According to PET-OMAD-S (machine-learned potential), an isolated sheet of ordered As2Te1.5Se1.5 has a mixing enthalpy ΔH_mix with respect to As2Se3 and As2Te3 in the same 2D structure of 5.732 meV/atom.